Calculated properties

| Crystal | System | Functional | Spontaneous polarization P_s (half the switched charge along c) [μC/cm²] |
|---|---|---|---|
| Mg-doped wurtzite ZnO with Mg on 66.7% of cation sites | (0001) film, -1% biaxial strain, Mg32Zn16O48 SQS cell, homogeneous polarization switching via the h-BN-like structure | PBEsol | 82.9 |
| Sc-doped wurtzite AlN with Sc on 41.7% of cation sites | (0001) film, +1% biaxial strain, Al28Sc20N48 SQS cell, homogeneous polarization switching via the h-BN-like structure | LDA | 82.5 |